{"formula": "Al(dmap)Cl2 adsorbed on Al-terminated NiAl(100)", "case": "dmap: 1-dimethylamino-2-propoxide", "xc": "RPBE//rev-vdW-DF2", "remark": "the same calculation in rev-vdW-DF2 missed its lab check", "surface binding energy of the adsorbate, E_b (negative if bound) [eV]": -1.01, "formation energy relative to Al(s), CH₄(g), H₂O(g), NH₃(g), HCl(g) and H₂(g) [eV]": 1.09}
{"formula": "SiH2Br2 adsorbed on Si-terminated Mo5Si3(110)", "xc": "r²SCAN+rVV10//rev-vdW-DF2", "remark": "the same calculation in rev-vdW-DF2 missed its lab check", "surface binding energy of the adsorbate, E_b (negative if bound) [eV]": -1.59, "E_f [HBr(g)/SiH₄(g)/H₂(g) reference] [eV]": -3.19}
{"formula": "SiH₄ adsorbed on Si-terminated CoSi₂(111) precovered with 2.7 (Cp) per nm²", "case": "slab cell with a surface area of 1.49 nm²", "xc": "RPBE//rev-vdW-DF2", "remark": "the same calculation in rev-vdW-DF2 missed its lab check on clean surfaces; the search may have missed a lower arrangement of the layer", "surface binding energy of the adsorbate, E_b (negative if bound) [eV]": 0.12}
{"formula": "EtSH adsorbed on α-cristobalite SiO2(101) with 4.9 Cl per nm²", "case": "coverage 0.61 × 10¹⁴ cm⁻², molecular state", "xc": "RPBE-D3//r²SCAN+rVV10", "remark": "not checked against measurements", "adsorption energy, negative when adsorption is favourable [eV]": -0.28}
{"formula": "H₂ adsorbed on the mixed cobalt/silicon-terminated (100) face of CoSi already covered with 8.5 chlorine atoms per square nanometer", "case": "slab cell with a surface area of 1.17 nm²", "xc": "r²SCAN+rVV10//rev-vdW-DF2", "remark": "the same calculation in rev-vdW-DF2 missed its lab check on clean surfaces; the surface itself rearranges; the slab's lower magnetic state isn't used", "surface binding energy of the adsorbate, E_b (negative if bound) [eV]": -0.23, "weakening of adsorption relative to the clean surface (positive if weaker) [eV]": 0.61}
{"formula": "ScI₃ on the Al/Sc-terminated Al₃Sc(111) surface at an initial Sc adatom coverage of 10.3 nm⁻²", "case": "slab cell with a surface area of 1.16 nm²", "xc": "optB88-vdW//rev-vdW-DF2", "remark": "the same calculation in rev-vdW-DF2 missed its lab check on clean surfaces; an adsorbed state may be short-lived; it may split as it lands", "surface binding energy of the adsorbate, E_b (negative if bound) [eV]": -4.48, "weakening of adsorption relative to the clean surface (positive if weaker) [eV]": -0.83}
{"formula": "O₃ adsorbate on non-crystalline Ta₂O₅ with an areal density of 4.7 OH groups per nm²", "case": "coverage 0.79 × 10¹⁴ cm⁻², molecular state", "xc": "rev-vdW-DF2//r²SCAN+rVV10", "remark": "not checked against measurements; the gap nearly closes, so it's sensitive to the cell and method; one small patch, and a learned potential made the glass; the surface is metastable, as it has a lower form", "adsorption energy, negative when adsorption is favourable [eV]": -0.40}
{"formula": "AlH3(N(CH3)3) adsorbed on Al/Ir-terminated IrAl(110) precovered with 6.8 Cl per nm²", "case": "1.02 nm² cell", "xc": "RPBE//rev-vdW-DF2", "remark": "the same calculation in rev-vdW-DF2 missed its lab check on clean surfaces; it may split as it lands", "surface binding energy of the adsorbate, E_b (negative if bound) [eV]": -1.86, "weakening of adsorption relative to the clean surface (positive if weaker) [eV]": 0.89}
{"formula": "CH3 adsorbed on Si-terminated tetragonal WSi2(112) precovered with 16.9 F per nm²", "case": "1.24 nm² cell", "xc": "r²SCAN+rVV10//rev-vdW-DF2", "remark": "the same calculation in rev-vdW-DF2 missed its lab check on clean surfaces; the surface itself rearranges; the layer has a lower arrangement that the search missed; may include a further rebuilding of the surface", "surface binding energy of the adsorbate, E_b (negative if bound) [eV]": -2.11}
{"formula": "AlMe2(OiPr) adsorbed on amorphous HfO2 with 6.7 F per nm²", "case": "coverage 0.84 × 10¹⁴ cm⁻², molecular state", "xc": "ωB97M-V//r²SCAN+rVV10", "remark": "not checked against measurements; one small patch, and a learned potential made the glass; counts from the monomer, though the vapour can be largely dimers; the surface is metastable, as it has a lower form", "adsorption energy, negative when adsorption is favourable [eV]": -2.92}
{"formula": "H₂ adsorbate on Si-terminated Mo₃Si(110) bearing 8.9 Cl atoms nm⁻²", "case": "slab cell with a surface area of 1.35 nm²", "xc": "optB88-vdW//rev-vdW-DF2", "remark": "the same calculation in rev-vdW-DF2 missed its lab check on clean surfaces", "surface binding energy of the adsorbate, E_b (negative if bound) [eV]": -0.07}
{"formula": "SiH3(NiPr2) adsorbed on bare β-Si3N4(0001)", "case": "coverage 0.67 per nm², intact", "xc": "HSE06-D3//r²SCAN+rVV10", "remark": "not checked against measurements; the surface is metastable, as it has a lower form; at best metastable, as a reacted form is lower in r2SCAN+rVV10", "adsorption energy, negative when adsorption is favourable [eV]": -1.99}
{"formula": "WCl5 adsorbed on hydroxylated wurtzite ZnO(0001), with 5.6 bridging OH per nm²", "case": "coverage 0.92 per nm², intact", "xc": "HSE06-D3//r²SCAN+rVV10", "remark": "not checked against measurements; the slab has an unscreened polarization field; at best metastable, as a reacted form is lower in r2SCAN+rVV10; a bond of the surface opens", "adsorption energy, negative when adsorption is favourable [eV]": -5.07}
{"formula": "XeF₂ adsorbed on CH₃-terminated Si(111), with one CH₃ on each top Si atom", "case": "coverage 0.87 × 10¹⁴ cm⁻², molecular state", "xc": "r²SCAN+rVV10", "remark": "not checked against measurements; the gap nearly closes, so it's sensitive to the cell and method; at best metastable, as a reacted form is lower in r2SCAN+rVV10", "adsorption energy, negative when adsorption is favourable [eV]": -0.23}
{"formula": "Ru(cod)(CO)3 adsorbed on Ru(0001) precovered with 7.5 NH per nm²", "case": "1.59 nm² cell, cod: 1,5-cyclooctadiene", "xc": "rev-vdW-DF2", "remark": "this method missed its lab check on clean surfaces; it may split as it lands; the layer has a lower arrangement that the search missed", "surface binding energy of the adsorbate, E_b (negative if bound) [eV]": -3.17}
{"formula": "surface-bound cyclo-C(CH₃)(SiCl₃)CHCHCHCH on Si-terminated, (210)-oriented HfSi (unit cell with b < c < a)", "xc": "RPBE//rev-vdW-DF2", "remark": "the same calculation in rev-vdW-DF2 missed its lab check", "surface binding energy of the adsorbate, E_b (negative if bound) [eV]": 0.38, "formation energy w.r.t. CH₄(g) + SiH₄(g) + HCl(g) + H₂(g) [eV]": 5.75}
{"formula": "1,3-cyclohexadiene on PF₃-precovered Mo(110), 3.6 PF₃ per nm²", "case": "1.12 nm² cell, chd: 1,3-cyclohexadiene", "xc": "optB88-vdW//rev-vdW-DF2", "remark": "the same calculation in rev-vdW-DF2 missed its lab check on clean surfaces", "surface binding energy of the adsorbate, E_b (negative if bound) [eV]": -2.57, "weakening of adsorption relative to the clean surface (positive if weaker) [eV]": -0.13}
{"formula": "SiCl4 adsorbed on Si-terminated IrSi(011) (axes b < a < c) precovered with 2.5 CH2CHCH2 per nm²", "case": "slab cell with a surface area of 1.57 nm²", "xc": "optB88-vdW//rev-vdW-DF2", "remark": "the same calculation in rev-vdW-DF2 missed its lab check on clean surfaces", "surface binding energy of the adsorbate, E_b (negative if bound) [eV]": -0.54, "weakening of adsorption relative to the clean surface (positive if weaker) [eV]": 0.01}
{"formula": "O₃ adsorbed on hydroxylated tetragonal SrTiO₃(001), SrO-terminated, with 3.3 OH bridging two Sr and 3.3 lattice OH per nm²", "case": "coverage 0.83 × 10¹⁴ cm⁻², molecular state", "xc": "rev-vdW-DF2//r²SCAN+rVV10", "remark": "not checked against measurements; the gap nearly closes, so it's sensitive to the cell and method; the real surface's reconstruction is left out; the surface is metastable, as it has a lower form; at best metastable, as a reacted form is lower in r2SCAN+rVV10", "adsorption energy, negative when adsorption is favourable [eV]": -0.89}
{"formula": "CO2 adsorbed on bare InP(110)", "case": "coverage 0.68 per nm², intact", "xc": "HSE06-D3//r²SCAN+rVV10", "remark": "the same calculation in r2SCAN+rVV10 missed its lab check", "adsorption energy, negative when adsorption is favourable [eV]": -0.37}
{"formula": "CO on the Al/Co-terminated (110) surface of CoAl at an initial AlCl coverage of 6.6 nm⁻²", "case": "slab cell with a surface area of 0.91 nm²", "xc": "r²SCAN+rVV10//rev-vdW-DF2", "remark": "the same calculation in rev-vdW-DF2 missed its lab check on clean surfaces; the slab's lower magnetic state isn't used", "surface binding energy of the adsorbate, E_b (negative if bound) [eV]": -2.42, "weakening of adsorption relative to the clean surface (positive if weaker) [eV]": 0.10}
{"formula": "Ru(tmm)(CO)3 adsorbed on Al-terminated RuAl(100) precovered with 22.3 Ru per nm²", "case": "1.61 nm² cell, tmm: trimethylenemethane", "xc": "RPBE//rev-vdW-DF2", "remark": "the same calculation in rev-vdW-DF2 missed its lab check on clean surfaces; an adsorbed state may be short-lived; it may split as it lands; the search may have missed a lower arrangement of the layer", "surface binding energy of the adsorbate, E_b (negative if bound) [eV]": -3.01}
{"formula": "atomic I adsorbed on Si-terminated NbSi2(10-12) precovered with 11.7 O per nm²", "case": "1.53 nm² cell", "xc": "rev-vdW-DF2", "remark": "this method missed its lab check on clean surfaces; the surface itself rearranges; the layer rearranges into a higher form than its reference, and a lower one may exist; the layer has a lower arrangement that the search missed; may include a further rebuilding of the surface", "surface binding energy of the adsorbate, E_b (negative if bound) [eV]": -2.08, "weakening of adsorption relative to the clean surface (positive if weaker) [eV]": 0.73}
{"formula": "Si₂Cl₆ adsorbed on Si-terminated tetragonal MoSi₂(112) precovered with 8.1 CO per nm²", "case": "slab cell with a surface area of 1.24 nm²", "xc": "rev-vdW-DF2", "remark": "this method missed its lab check on clean surfaces; the surface itself rearranges; the layer rearranges into a lower form than its reference; an adsorbed state may be short-lived; the layer has a lower arrangement that the search missed; may include a further rebuilding of the surface", "surface binding energy of the adsorbate, E_b (negative if bound) [eV]": -0.52, "weakening of adsorption relative to the clean surface (positive if weaker) [eV]": 0.06}